DFT results

formula	space group	experiment	theory	result
Na₂CuAs	Cmcm	-	HSE06	calculated bandgap 1.3 eV
HgZn₂Te₃	Cc	-	r²SCAN+rVV10	shear modulus 21 GPa; modulus of elasticity in tension 54 GPa
Hf₈Tl₃PbC₄	Pmm2	-	r2SCAN	ρ(300 K) 15 uOhm cm
Ga2S3	Imm2	Ga2S3 (Cc): band gap 3.2 eV	TASK	calculated bandgap 2.9 eV
ordered Zn₂Ga₀.₅Al₀.₅	P-3m1	-	r2SCAN	net spin moment 0.0 μB/atom
CrHfAsO₆	P-31c	-	r²SCAN+U	largest local moment 2.40 μ_B; magnetisation μ0M 0.00 T; magnetic energy difference ΔE = E_other − EFM (lowest-energy other order) -7 meV per magnetic atom
RuAsP₃	Pc	-	HSE06	calculated bandgap 1.2 eV
zinc silicate	I-42d	Zn2SiO4 (willemite, R-3): formation enthalpy -1644 kJ/mol (298 K)	r2SCAN	ΔHf -2.2 eV/atom
Nb₃Se₂	I4/mmm	-	vdW-DF-cx	mean atomic volume 19 Å3/atom
ZrSnSi2Se6	Pc	-	r²SCAN+rVV10	net spin moment 0.0 μB/atom
BeNb2O4	P63/mmc	-	HSE06	calculated bandgap 2.4 eV
TaVO₄	I4₁md	-	derived from displacements and Berry phases for the dielectric response (r²SCAN+U)	mean polar phonon frequency 155 cm^-1
Na4CaFe3(PO4)4	P2/m	-	r²SCAN+U	shear modulus 47 GPa; modulus of elasticity in tension 122 GPa
MgBr₂·6H₂O(110)	C2/m	-	r²SCAN+rVV10	E_surf 0.2 J/m^2
YCu₃Sc₂S₆	P31m	-	r2SCAN	shear modulus 39 GPa; modulus of elasticity in tension 103 GPa
RhPdAl₂(331)	Fm-3m	-	r2SCAN	E_surf 1.6 J/m^2
CaLa₂Te₄	I-42d	-	derived from AMSET without the carriers' screening of phonons (r²SCAN's bands fitted to HSE06's, with spin-orbit coupling), and from the phonons' Boltzmann equation (r²SCAN+rVV10)	p-type zT_max at 600 K with κ_lat extrapolated from 300 K 0.51
LaPd₄Ag(221)	Cmmm	-	r2SCAN	vacuum work function 3.9 eV
LiBe₂GaSe₄	Pmn2₁	-	r²SCAN+rVV10	ΔHf -1.0 eV/atom
Ba₃PbSe₄(310)	Pm-3m	-	r²SCAN+rVV10	E_surf 0.5 J/m^2
HfZr₂TiPt₄	Cm	-	r2SCAN	shear modulus 56 GPa; modulus of elasticity in tension 153 GPa
HgBeSe₂	I-42d	-	HSE06	net spin moment 0.0 μB/atom
MgTi₃O	P4/mmm	-	r2SCAN	density 4.15 g/cm³; signed distance to the hull of all other phases (positive above) 172 meV/atom; cohesive energy per atom 4.77 eV/atom; density of states at the Fermi level 0.42 per eV per atom
Mg₄HfW₂O₁₂	R-3	-	r2SCAN	mean atomic volume 11 Å3/atom